DFT results

When C on Si's site next to N on Si's site in diamond cubic Si in Fd-3m (charge 0, spin 1/2, about C3v symmetry, nucleus: Si with 4 Si at 2.35 to 2.36 Å, 4.03 Å from the atom with the most spin, mean of 3 alike) is calculated with PBEsol on HSE06 geometries (remark: sensitive to the k-mesh), the net spin on the atom (in its Voronoi cell) is 0.005 electrons.